Computed values

* amorphous InGaZnO4 of low density (5.24 g/cm³), O atom (bonded to 2 In and 1 Ga at 1.80 to 2.20 Å), defect-free, quenched sample 3: r²SCAN (remark: such values missed their lab check; a learned potential made the glass) quadrupole coupling C_Q of ¹⁷O 4.33 MHz, field-gradient asymmetry η 0.65
* non-crystalline In–Ga–Zn oxide with [In]:[Ga]:[Zn] = 2:1:2, O atom (bonded to 2 In and 2 Zn at 1.98 to 2.63 Å), melt-quench model no. 2, without defects: r²SCAN (remark: such values missed their lab check; a learned potential made the glass) quadrupole coupling C_Q of ¹⁷O 3.38 MHz, field-gradient asymmetry η 0.44
* non-crystalline In–Ga–Zn oxide with [In]:[Ga]:[Zn] = 5:1:6, O atom (neighbours Zn at 1.92 Å (which has 4 O), Zn at 1.99 Å (3 O), Zn at 2.09 Å (4 O); H at 2.29 Å; 1.69 Å from the defect) at an O vacancy holding one H (charge -1; as H on metal; the missing O was bonded to 1 In, 1 Ga and 2 Zn; nearest metals Zn at 1.9 Å, Ga at 1.9 Å, In at 2.2 Å, Zn at 2.3 Å and Zn at 3.4 Å): r²SCAN (remark: such values missed their lab check; a learned potential made the glass; it may ionize in a larger cell; metals trap two of the electrons, and in HSE06 such forms are almost never as stable as charge +1) quadrupole coupling C_Q of ¹⁷O -4.99 MHz, field-gradient asymmetry η 0.80
* non-crystalline In–Ga–Zn oxide with [In]:[Ga]:[Zn] = 3:1:2, O atom (bonded to 2 In, 1 Ga and 1 Zn; 3.35 Å from the defect) at interstitial H (charge +1; as a hydroxyl; nearest metals Zn at 2.3 Å, Zn at 2.5 Å, Zn at 2.5 Å, In at 2.6 Å and In at 2.7 Å): LAK on r2SCAN geometries (remark: such values missed their lab check; a learned potential made the glass) quadrupole coupling C_Q of ¹⁷O 2.19 MHz
* Ga₂O₃ in the amorphous phase, O atom (bonded to 3 Ga; 3.85 Å from the defect) at an O vacancy (charge 0; the missing O was bonded to 4 Ga; nearest metals Ga at 1.4 Å, Ga at 2.0 Å, Ga at 2.1 Å, Ga at 2.2 Å and Ga at 3.4 Å): LAK on r2SCAN geometries (remark: such values missed their lab check; a learned potential made the glass) quadrupole coupling C_Q of ¹⁷O 5.41 MHz
* amorphous In-Ga oxide (In:Ga = 3:1), O atom (bonded to 2 In and 1 Ga; 3.46 Å from the defect) at interstitial H (charge -1; as H on metal; nearest metals In at 1.8 Å, In at 2.0 Å, Ga at 3.3 Å, Ga at 3.4 Å and Ga at 3.5 Å): r²SCAN (remark: such values missed their lab check; a learned potential made the glass; usually not the lowest form at this charge; includes a lasting rearrangement of the glass) quadrupole coupling C_Q of ¹⁷O 5.26 MHz, field-gradient asymmetry η 0.32
* amorphous In-Zn oxide (In:Zn = 1:1), O atom (bonded to 2 In and 1 Zn at 2.00 to 2.14 Å), defect-free, quenched sample 4: LAK on r2SCAN geometries (remark: such values missed their lab check; a learned potential made the glass) quadrupole coupling C_Q of ¹⁷O 4.36 MHz
* non-crystalline In–Ga–Zn oxide with [In]:[Ga]:[Zn] = 2:1:3, O atom (bonded to 2 In and 1 Ga; 3.91 Å from the defect) at interstitial H (charge -1; as H on metal; nearest metals Zn at 1.7 Å, In at 2.0 Å, Zn at 3.0 Å, In at 3.0 Å and Zn at 3.5 Å): HSE06 on r2SCAN geometries (remark: such values missed their lab check; a learned potential made the glass; usually not the lowest form at this charge) quadrupole coupling C_Q of ¹⁷O 5.14 MHz
* non-crystalline In–Ga–Zn oxide with [In]:[Ga]:[Zn] = 10:1:1, O atom (bonded to 4 In; 2.87 Å from the defect) at interstitial H (charge -1; as H on metal; nearest metals In at 1.8 Å, In at 2.1 Å, Ga at 2.9 Å, In at 3.6 Å and In at 3.7 Å): r²SCAN (remark: such values missed their lab check; a learned potential made the glass; usually not the lowest form at this charge; the sign means little, as η is near 1) quadrupole coupling C_Q of ¹⁷O 2.15 MHz, field-gradient asymmetry η 0.99
* non-crystalline In–Ga–Zn oxide with [In]:[Ga]:[Zn] = 4:2:3, O atom (bonded to 1 In, 2 Ga and 1 Zn at 1.86 to 2.42 Å), melt-quench model no. 3, without defects: HSE06 on r2SCAN geometries (remark: such values missed their lab check; a learned potential made the glass) quadrupole coupling C_Q of ¹⁷O -1.57 MHz
* non-crystalline In–Ga–Zn oxide with [In]:[Ga]:[Zn] = 2:1:1, O atom (bonded to 2 In, 1 Ga and 1 Zn; 3.07 Å from the defect) at interstitial H (charge -1; as H on metal; nearest metals In at 1.8 Å, In at 1.9 Å, Ga at 2.8 Å, In at 3.4 Å and Ga at 3.5 Å): HSE06 on r2SCAN geometries (remark: such values missed their lab check; a learned potential made the glass; usually not the lowest form at this charge) quadrupole coupling C_Q of ¹⁷O 2.67 MHz
* amorphous In-Ga-O with In:Ga = 1:2, O atom (bonded to 2 In and 2 Ga; 2.70 Å from the defect) at interstitial H (charge +1; as a hydroxyl; nearest metals Ga at 2.4 Å, In at 2.5 Å, Ga at 2.6 Å, In at 2.7 Å and Ga at 2.8 Å): r²SCAN (remark: such values missed their lab check; a learned potential made the glass) quadrupole coupling C_Q of ¹⁷O -2.68 MHz, field-gradient asymmetry η 0.57